When the (0 1 0) surface plane of Zn3Te2Se (Cc) is calculated with band alignment in G0W0 (on r2SCAN's bands), the G0W0 ionization potential is 6.33 eV and the G0W0 electron affinity of the most stable surface is 3.85 eV.
We ran band alignment in G0W0 (on r2SCAN's bands) on the (11-20) surface plane of Pb3TeSe2 (P-3m1) (against: GaAs) and found that its G0W0 ionization potential is 5.35 eV, its G0W0 electron affinity is 4.39 eV, its G0W0 conduction band offset relative to GaAs is -0.22 eV, its G0W0 valence band offset (hole barrier) from GaAs is -0.39 eV and its G0W0 limiting barrier height from GaAs is -0.39 eV.
We ran band alignment in G0W0 (on r2SCAN's bands) on the (0001) surface of 1T-SnSe2 (P-3m1) and found that its G0W0 ionization potential is 6.62 eV and its G0W0 electron affinity of the most stable surface is 5.53 eV. Measurements on SnSe2 (P-3m1) find an electron affinity of 5.18 eV (n-type).
We ran G0W0 from r2SCAN, with the vacuum from r2SCAN on the (111) surface of Rb2LiYF6 (Fm-3m) (remark: about 1.4 eV more on a face of like energy) and found that its G0W0 ionization potential is 10.19 eV and its G0W0 electron affinity is -1.38 eV.
We ran band alignment in G0W0 (on r2SCAN's bands) on the (0 0 1) surface plane of lithium thallium oxide LiTl3O2 (C2/m) (against: GaAs) (remark: the crystal distorts in a learned potential) and found that its G0W0 ionization potential is 5.03 eV, its G0W0 electron affinity is 3.39 eV, its electron injection barrier from GaAs at the most stable face (G0W0) is 0.77 eV, its hole barrier height Φ_h from GaAs (G0W0, most stable facet) is -0.71 eV and its G0W0 limiting barrier height from GaAs is -0.71 eV.
We ran band alignment in G0W0 (on r2SCAN's bands) on the (11-20) surface of Zn4TeSe3 (R3m) and found that its G0W0 ionization potential is 6.07 eV, its G0W0 electron affinity is 4.25 eV, its G0W0 driving force for photocatalytic hydrogen evolution at pH 7 is -0.22 eV, its depth of the G₀W₀ valence band maximum below the water oxidation level at pH 7 is 0.81 eV and its min(HER margin, OER margin) at pH = 7 (G0W0, lowest-energy facet) is -0.22 eV.
We ran band alignment in G0W0 (on r2SCAN's bands) on the (0 0 1) surface plane of In2Ba3O5Cl2 (I4/mmm) and found that its G0W0 ionization potential is 6.71 eV, its G0W0 electron affinity is 3.20 eV, its hole barrier height Φ_h from CdTe (G0W0, most stable facet) is 0.42 eV, its G0W0 limiting barrier height from CdTe is 0.42 eV and its electron injection barrier from CdTe at the most stable face (G0W0) is 1.29 eV.
We ran band alignment in G0W0 (on r2SCAN's bands) on the (1 0 0) surface plane of SmKGeSe4 (P2_1) (against: water) (remark: 4f levels left out) and found that its G0W0 ionization potential is 6.97 eV, its G0W0 electron affinity is 3.81 eV, its G0W0 driving force for photocatalytic hydrogen evolution at pH 7 is 0.21 eV, its depth of the G₀W₀ valence band maximum below the water oxidation level at pH 7 is 1.72 eV and its limiting overpotential available for photocatalytic splitting of neutral water from G_0W_0 band edges is 0.21 eV.
We ran band alignment in G0W0 (on r2SCAN's bands) on the (01-12) surface plane of 1:2 ordered perovskite Nb2CaBa3O9 and found that its G0W0 ionization potential is 6.59 eV and its G0W0 electron affinity of the most stable surface is 1.84 eV.
When the (1 1 0) surface plane of hawleyite (CdS) is calculated with band alignment in G0W0 (on r2SCAN's bands), the G0W0 ionization potential is 7.18 eV. Experimentally, CdS (phase not stated) has an ionisation energy of 6.7 eV (single crystal, (110) face, 1x1 surface).
We ran band alignment in G0W0 (on r2SCAN's bands) on the (11-20) surface plane of mercury cadmium sulfide HgCd4S5 (R3m) and found that its G0W0 ionization potential is 6.88 eV and its G0W0 electron affinity of the most stable surface is 5.22 eV.
When the (1 2 1) surface plane of strontium gold oxide SrAu2O4 (I4_1/a) is calculated with band alignment in G0W0 (on r2SCAN's bands) (remark: about 0.4 eV more on a face of like energy), the G0W0 ionization potential is 7.06 eV and the G0W0 electron affinity of the most stable surface is 3.71 eV.